First-principles data

Compound	Space group	Method	Result
Ti4CuSnN2	P-6m2	r²SCAN	Fermi-level DOS projected onto Ti 3d orbitals (per eV per Ti atom) 0.58; Fermi-level DOS projected onto Cu 3d orbitals (per eV per Cu atom) 0.13; Fermi-level DOS projected onto Sn 5s orbitals (per eV per Sn atom) 0.011; Fermi-level DOS projected onto Sn 5p orbitals (per eV per Sn atom) 0.062; Fermi-level DOS projected onto N 2p orbitals (per eV per N atom) 0.038
Li4GeRuO6	C2	r2SCAN shifted to the HSE06 gap	long-wavelength index of refraction 2.21; high-frequency dielectric constant 4.89; n at 589 nm 2.01; optical anisotropy Δn in the long-wavelength limit 0.323; birefringence (λ = 589 nm) 0.073; optical absorption edge at 1 μm⁻¹ (direct transitions only) 1.78 eV